Formula, System, Method, Remark, d_min(P_molecule–H_surface) [Å], Bader charge of the adsorbate [e]
"methylated amorphous SiO2 (a model of SiOCH), with 2.8 Si-CH3 and 1.4 OH per nm²", "PH3 adsorbed, 1.45 nm² cell", r2SCAN+rVV10, one patch of a glass that a learned potential made; the slab may have a lower form, 2.46, 0.05